Computed values

tetragonal Mn6AuAlC2 (P4/mmm) / MACE-MPA-0 (machine-learned potential) / shear modulus (Hill average): 86.31 GPa / Young's modulus (Hill average): 217.6 GPa / elastic constant C11: 274.1 GPa / elastic constant C12: 93.14 GPa / elastic constant C13: 91.57 GPa / elastic constant C33: 262.9 GPa
tetragonal KTi2CP (P4mm) / DFT (PBEsol) / shear modulus (Hill average): 15.23 GPa / Young's modulus (Hill average): 41.57 GPa / elastic constant C11: 134.2 GPa / elastic constant C12: 72.38 GPa / elastic constant C13: 16.11 GPa / elastic constant C33: 55.29 GPa
rhombohedral AlIn3SbP3 (R3m) / MACE-MPA-0 (machine-learned potential) / shear modulus (Hill average): 27.24 GPa / Young's modulus (Hill average): 71.64 GPa / elastic constant C11: 107.5 GPa / elastic constant C12: 45.45 GPa / elastic constant C13: 39.62 GPa / elastic constant C33: 115.9 GPa
rhombohedral Ru4Ge3Si (R3) / PET-OMat-S+D3(BJ) (machine-learned potential) / shear modulus (Hill average): 83.97 GPa / Young's modulus (Hill average): 219.7 GPa / elastic constant C11: 322.2 GPa / elastic constant C12: 135.4 GPa / elastic constant C13: 113.9 GPa / elastic constant C33: 349.2 GPa
monoclinic LaAgSeTe (P21/c) / SevenNet-0+D3(BJ) (machine-learned potential) / shear modulus (Hill average): 22.63 GPa / Young's modulus (Hill average): 60.48 GPa / Poisson's ratio (Hill average): 0.336 / longitudinal speed of sound in a polycrystal: 3.524 km/s / transverse speed of sound in a polycrystal: 1.752 km/s / elastic Debye temperature: 198.8 K
monoclinic VPt7Si5Ge3 (Pm) / PET-OMat-S (machine-learned potential) / shear modulus (Hill average): 54.68 GPa / Young's modulus (Hill average): 146.8 GPa / Poisson's ratio (Hill average): 0.342 / longitudinal speed of sound in a polycrystal: 4.412 km/s / transverse speed of sound in a polycrystal: 2.162 km/s / elastic Debye temperature: 288.4 K
rhombohedral DyY (R-3m) / PET-OMat-S (machine-learned potential) / shear modulus (Hill average): 17.58 GPa / Young's modulus (Hill average): 45.51 GPa / energy relative to the P-6m2 structure: 20.08 meV/atom / Poisson's ratio (Hill average): 0.294 / longitudinal speed of sound in a polycrystal: 3.031 km/s / transverse speed of sound in a polycrystal: 1.637 km/s
triclinic In3GaAlSb5 (P1), P1 configuration, 47% heteroatomic pairs / PET-OMat-S (machine-learned potential) / shear modulus (Hill average): 21.10 GPa / Young's modulus (Hill average): 53.74 GPa / highest zone-centre vibration of the computed cell: 288.8 cm⁻¹ / energy relative to the Cm order with 37% unlike pairs: -1.869 meV/atom
L10 PdFe / PET-OMat-S (machine-learned potential) / shear modulus (Hill average): 74.47 GPa / Young's modulus (Hill average): 189.9 GPa / elastic constant C11: 267.5 GPa / elastic constant C12: 32.17 GPa / elastic constant C13: 111.3 GPa / elastic constant C33: 228.6 GPa
cubic BaSrZr2O6 (Fm-3m), in the BaSrTi2O6 lattice / MACE-MPA-0 (machine-learned potential) / shear modulus (Hill average): 133.7 GPa / Young's modulus (Hill average): 350.4 GPa / elastic constant C11: 603.5 GPa / elastic constant C12: 160.7 GPa / elastic constant C44: 94.21 GPa / Poisson's ratio (Hill average): 0.310
tetragonal BaHf2W2S6 (P4/mmm) / PET-OMAD-S (machine-learned potential) / shear modulus (Hill average): 47.93 GPa / Young's modulus (Hill average): 124.0 GPa / elastic constant C11: 273.7 GPa / elastic constant C12: 34.35 GPa / elastic constant C13: 51.83 GPa / elastic constant C33: 125.9 GPa
trigonal Ga2AlN3 (P3m1) / DFT (PBEsol) / shear modulus (Hill average): 110.2 GPa / Young's modulus (Hill average): 277.6 GPa / elastic constant C11: 375.8 GPa / elastic constant C12: 118.5 GPa / elastic constant C13: 85.22 GPa
monoclinic ZrNb3Si4 (Pm) / PET-MAD-S 1.6 (machine-learned potential) / shear modulus (Hill average): 107.9 GPa / Young's modulus (Hill average): 268.9 GPa / Poisson's ratio (Hill average): 0.245 / longitudinal speed of sound in a polycrystal: 7.100 km/s / transverse speed of sound in a polycrystal: 4.124 km/s / elastic Debye temperature: 543.2 K
rhombohedral NiCu5Al2 (R-3m) / EAM (force field) / shear modulus (Hill average): 28.17 GPa / Young's modulus (Hill average): 78.16 GPa / elastic constant C11: 187.9 GPa / elastic constant C12: 90.23 GPa / elastic constant C13: 68.17 GPa / elastic constant C33: 211.1 GPa
tetragonal BaZnAsF (P4/nmm) / DFT (PBE) / shear modulus (Hill average): 23.67 GPa / Young's modulus (Hill average): 61.17 GPa / elastic constant C11: 100.4 GPa / elastic constant C12: 23.16 GPa / elastic constant C13: 32.66 GPa
VSiC2 (P63mc) / PET-OMat-S (machine-learned potential) / shear modulus (Hill average): 80.88 GPa / Young's modulus (Hill average): 212.6 GPa / elastic constant C11: 337.5 GPa / elastic constant C12: 108.4 GPa / elastic constant C13: 123.3 GPa / elastic constant C33: 333.9 GPa
triclinic yttrium niobate (P-1) / SevenNet-0 (machine-learned potential) / shear modulus (Hill average): 33.39 GPa / Young's modulus (Hill average): 90.69 GPa / energy relative to the P-4m2 structure: -191.5 meV/atom / Poisson's ratio (Hill average): 0.358 / longitudinal speed of sound in a polycrystal: 5.356 km/s / transverse speed of sound in a polycrystal: 2.518 km/s
monoclinic Zn6S5Te (Cm) / Stillinger-Weber (force field) / shear modulus (Hill average): 31.70 GPa / Young's modulus (Hill average): 84.96 GPa
tetragonal In2GaAlP4 (P-4m2), in the In2GaAlAs4 lattice / PET-OMat-S+D3(BJ) (machine-learned potential) / shear modulus (Hill average): 36.12 GPa / Young's modulus (Hill average): 83.80 GPa / elastic constant C11: 94.56 GPa / elastic constant C12: 5.25 GPa / elastic constant C13: 23.40 GPa / elastic constant C33: 76.30 GPa
orthorhombic HfSi2C3 (Cmc21) / DFT (PBEsol) / shear modulus (Hill average): 89.53 GPa / Young's modulus (Hill average): 233.5 GPa / Poisson's ratio (Hill average): 0.304 / longitudinal speed of sound in a polycrystal: 7.055 km/s / transverse speed of sound in a polycrystal: 3.745 km/s / elastic Debye temperature: 548.3 K
rhombohedral CdRuPBi (R3m) / PET-OMAD-S (machine-learned potential) / shear modulus (Hill average): 12.62 GPa / Young's modulus (Hill average): 35.75 GPa / elastic constant C11: 94.56 GPa / elastic constant C12: 61.16 GPa / elastic constant C13: 62.56 GPa / elastic constant C33: 84.57 GPa
monoclinic Cd10SSe9 (Cm) / SevenNet-0 (machine-learned potential) / shear modulus (Hill average): 13.23 GPa / Young's modulus (Hill average): 36.17 GPa
CsCl-type MgRh / MACE-MPA-0 (machine-learned potential) / shear modulus (Hill average): 57.23 GPa / Young's modulus (Hill average): 145.7 GPa / elastic constant C11: 162.8 GPa / elastic constant C12: 78.62 GPa / elastic constant C44: 70.28 GPa / Poisson's ratio (Hill average): 0.273
orthorhombic SrBiO2Cl (Cmcm) / PET-OMat-S+D3(BJ) (machine-learned potential) / shear modulus (Hill average): 20.62 GPa / Young's modulus (Hill average): 53.37 GPa / Poisson's ratio (Hill average): 0.294 / longitudinal speed of sound in a polycrystal: 3.421 km/s / transverse speed of sound in a polycrystal: 1.848 km/s / elastic Debye temperature: 226.1 K